DFT results

zinc-blende GaAs in F-43m, Be on Ga's site next to a vacancy of As, charge -1, spin 1/2, about Cs symmetry, nucleus: Ga with 4 As at 2.45 to 2.46 Å, 4.13 Å from the atom with the most spin, mean of 2 alike | PBEsol on HSE06 geometries (remark: this charge is never the stable one; the isotropic part lacks core polarization) | isotropic hyperfine parameter a(⁶⁹Ga): 161 MHz | Ga-69 dipolar hyperfine constant A_dip (A∥ = A_iso + 2A_dip): 5.15 MHz
N on Si's site near the interface of pseudomorphic Si0.75Ge0.25 on Si(001), 2.4 Å into the Si from interface 1, at a site bonded to 4 Si | TASK (remark: one site in one model; the same calculation in HSE06 missed its lab check) | disproportionation energy U_eff for 2 D^q → D^(q+1) + D^(q−1), q = 0: 0.67 eV
layered hexagonal (held flat) GaN with Li on 12.5% of the cation sites and Ti on 25% of the cation sites, stress-free, one quasi-random Ga30Ti12Li6N48 cell | r2SCAN+rVV10 | volume per cation site: 22.00 Å³ | axial ratio: 1.331
single H2O inserted into amorphous In-Ga-Zn oxide (2:1:2 cation ratio) as an intact molecule or an OH pair, n-type conditions (EF at the CBM), referenced to water vapour | DD-PBE0 (remark: a learned potential made the glass; not checked against measurements, and a related check on crystals missed; without dispersion) | std. dev. of E_form over void-side sites for two hydroxyls at q = 0: 0.32 eV
Al(C2H5)I adsorbed on Al/Cu-terminated η2-CuAl(001) (axes b < c < a) | r2SCAN+rVV10//rev-vdW-DF2 (remark: the same calculation in rev-vdW-DF2 missed its lab check) | E_form using solid Al and CH4, HI and H2 gases as references: -0.71 eV
amorphous oxide of In and Ga in the atomic ratio 1:5, O atom (bonded to 3 In and 1 Ga; 2.68 Å from the defect) at interstitial H (charge -1; as H on metal; nearest metals Ga at 1.5 Å, In at 2.2 Å, Ga at 2.7 Å, Ga at 3.1 Å and Ga at 3.2 Å) | r2SCAN (remark: such values missed their lab check; a learned potential made the glass; usually not the lowest form at this charge) | ¹⁷O quadrupole coupling C_Q (eQV_zz/h): 2.98 MHz | EFG asymmetry parameter η: 0.44
AlN(10-10), with one F on each top Al and one H on each top N, Cl atom (bonded to Al of the surface; accepting an H bond from N) of reacted SiH2Cl2 (split into ClFH2Si (with F from the slab, with no bond to the surface) and Cl (on Al)), surface concentration Γ = 1.08 nm⁻² | r2SCAN on r2SCAN+rVV10 geometries (remark: other products may be lower) | Bader atomic charge q(Cl) in the electronic ground state: -0.80 e | net Bader charge of the core-ionized chlorine atom, core-hole charge included: 0.02 e | core-hole-induced increase in the adsorbate's Bader electron count (overestimates CT): 0.16
Cl_O in a-InGaZnO4, O site, original bond lengths 1.86 Å (Ga), 1.97 Å (Zn), 2.21 Å (In) | HISS (remark: a learned potential made the glass; not checked against measurements; one site in one model; includes a lasting rearrangement of the glass) | ΔE_rxn of O vacancy filling (½Cl2 reference, charge 0 → +1, EF = EC, negative when favored): -2.04 eV | ΔE_rxn of O vacancy filling (½Cl2 reference, charge +2 → +1, EF = EC, negative when favored): -2.80 eV
bare Al(111), surface Al atom (bonded to 6 Al, and to N of the adsorbate; 1.3 Å below the adsorbate-free surface's top heavy atom; one of 2 alike) beside reacted NF3 (split into N (on Al) and 3 × F (on Al)), coverage 0.91 per nm² | r2SCAN+rVV10 (remark: other products may be lower) | min. Al-Al bond distance: 2.81 Å | Al-Al bond length (max): 2.97 Å | length of the Al-N bond to the adsorbed species: 1.96 Å
excess Au atom in non-crystalline WSi2, relaxed from the largest voids, site-averaged | PBEsol on r2SCAN geometries (remark: not checked against measurements; a learned potential made the glass) | dissolution energy relative to bulk Au: 0.26 eV
H-terminated Si(100)-(2×1) (initially one H per dimer atom) with 1.7 H atoms per nm² replaced by Br, recoil ejection of SiBr from the surface, kick along the outward normal to the group SiBr as a whole, which has 3 Si-Si bonds to the surface and whose Si lies 2.08 Å below the highest atom, 1.18 nm² cell at 0 K, one trajectory after a recoil of 19.06 eV, the departing fragment being the kicked atoms with any ligands that hung on them, less any that have broken away | r2SCAN molecular dynamics | elevation gain of the departing fragment at 9.02 fs: 0.52 Å | elevation gain of the departing fragment at 18.4 fs: 1.04 Å | elevation gain of the departing fragment at 28.02 fs: 1.53 Å | elevation gain of the departing fragment at 37.97 fs: 2.02 Å | elevation gain of the departing fragment at 50.03 fs: 2.57 Å | elevation gain of the departing fragment at 60.82 fs: 3.04 Å
amorphous oxide of Ga and Zn in the atomic ratio 1:5, Zn atom (bonded to 4 O; 3.09 Å from the defect) at an O vacancy holding one H (charge -1; as H on metal; the missing O was bonded to 1 Ga and 3 Zn; nearest metals Ga at 1.7 Å, Zn at 1.8 Å, Zn at 2.3 Å, Zn at 2.6 Å and Zn at 3.1 Å) | HSE06 on r2SCAN geometries (remark: such values missed their lab check; a learned potential made the glass; it may ionize in a larger cell; metals trap two of the electrons, and in HSE06 such forms are almost never as stable as charge +1) | QCC C_Q for Zn-67: 18.5 MHz
amorphous oxide of In and Zn in the atomic ratio 1:2, O atom (bonded to 2 In and 2 Zn at 1.89 to 2.13 Å), sample 7, generated by quenching, no defect introduced | LAK on r2SCAN geometries (remark: such values missed their lab check; a learned potential made the glass) | ¹⁷O quadrupole coupling C_Q (eQV_zz/h): 2.28 MHz
interstitial H at the interfaces of SiO2 on both polar surfaces of Al0.25Ga0.75N, 2.4 Å into the amorphous SiO2 from interface 1, the metal face, (0001), of Al0.25Ga0.75N against SiO2, bonded to 1 O at charge +1, bonded to 1 Al + 1 Si at charge -1 | HSE06 (remark: one site in one model) | M_tot (spin) for charge state +1: 0.00 Bohr magnetons | length of the shortest bond formed by the H atom, with O, charge state +1: 0.966 Å | IAO charge of the H atom, charge state +1: 0.43 e
BAs (F-43m) with Si on 1.56% of the As sites (5.7×10²⁰ cm⁻³), periodic array of neutral dopants, at the undoped r2SCAN lattice, no spin-orbit coupling | HSE06 on r2SCAN geometries (remark: not checked against measurements) | Fermi level position below the VBM in a rigid-band model of the undoped host with the same number of holes: 0.248 eV | rigid-band DOS at EF of the host at the same p-type carrier concentration: 3.6e+21 per eV per cm³
H3O⁺-assisted cleavage of the Hf–O bond by HF in water for the Hf(OH)3-OHf(OH)3 cluster model of HfO2, via initial addition of the incoming ligand to the metal, 1 M etchant as a preformed complex, 3 added explicit waters | r2SCAN-D4/SMD//B3LYP-D4 (remark: this method missed its lab check; the change with temperature is unreliable; the metal has fewer neighbors than in many solids, so may react far more easily than its film; the metal may hold too few waters; ωB97M-V's barriers on metals are below measured ones; forms with a further bridge, which can be much lower, were left out) | log10 of the reaction rate per bond in 1/s from the Eyring equation at 80 °C with the preassociated etchant complex at 1 M: 5.5